DFT results

AuPd2In (P4/mmm) was studied in DFT (PBEsol), where its elastic Debye temperature equals 286.3 K. AgCuAl2S4 (#121) was studied in DFT (PBEsol), where its elastic Debye temperature equals 332.4 K. Within PET-OMat-S (machine-learned potential), GaAl2As2P (#8) is found to have an elastic Debye temperature of 391.0 K. Within PET-MAD-S 1.6 (machine-learned potential), GaAl2B2N5 (Cm) is found to have an elastic Debye temperature of 1016 K. Within DFT (PBEsol), BeB2C2 (#58) is found to have an elastic Debye temperature of 1138 K. HfIrAg2 (#123) was studied in DFT (PBEsol), where its elastic Debye temperature equals 212.7 K. Within r2SCAN meta-GGA, WPt (#51) is found to have an elastic Debye temperature of 371.6 K. Within DFT (PBEsol), LaGaSe2 (#26) is found to have an elastic Debye temperature of 284.6 K. Ti2Pd2GeSi (#160) was studied in DFT (PBEsol), where its elastic Debye temperature equals 384.0 K. In experiments on GaP (zincblende, F-43m), the Debye temperature is 468 K. Within DFT (PBEsol), gallium phosphide (GaP) (#36) is found to have an elastic Debye temperature of 431.7 K. Within DFT (PBEsol), MgHfAg4 (#65) is found to have an elastic Debye temperature of 241.0 K. Within PET-MAD-S 1.6 (machine-learned potential), In2B3As2Sb3 (Imm2) is found to have an elastic Debye temperature of 296.4 K.